DFT results

crystal, space group, functional, μ_orb of Pt (spins ∥ [1 0 −0.82]) [μB], μ_orb of Cu (spins ∥ [1 0 −0.82]) [μB]
monoclinic Ni3Pt2Cu2, "C2/m, #12", r²SCAN + SOC, 0.077, -0.002